crystal & system & method & stretched B-H bond length in the TS geometry (bond breaking) [Å] & magnitude of the TS imaginary frequency with the slab atoms held fixed [cm^-1] & net QTAIM charge on the adsorbate in the transition state [e] & ΔZPE‡ (forward) [eV] \\
\hline
the reaction BH3* → BH2* + H* on Mo(321) precovered with 7.2 Br per nm² & 1.11 nm² cell & rev-vdW-DF2 & 1.76 & 486 & -0.86 & -0.05 \\
BH3* → BH2* + H* step on the (0001) facet of Ru precovered with 1.3 hfac per nm² & 1.59 nm² cell, hfac: hexafluoroacetylacetonate & rev-vdW-DF2 & 2.18 & 297 & -0.22 & -0.10 \\